Computed values

formula	space group	system	theory	result
BN	F-43m	chromium at the boron position (Cr_B), net charge +1, total spin 1, approximate point group Td	r2SCAN on HSE06 geometries	integrated spin density summed over all B sites 0.15 electrons; integrated spin density summed over all Cr sites 1.90 electrons; integrated spin density summed over all N sites -0.05 electrons
MgO	Fm-3m	boron at the magnesium position next to titanium at the magnesium position (B_Mg–Ti_Mg), q = +2, S = 1/2, approximately C1 symmetry	HSE06	integrated spin density summed over all B sites 0.00 electrons; integrated spin density summed over all Mg sites 0.01 electrons; integrated spin density summed over all O sites 0.10 electrons; integrated spin density summed over all Ti sites 0.89 electrons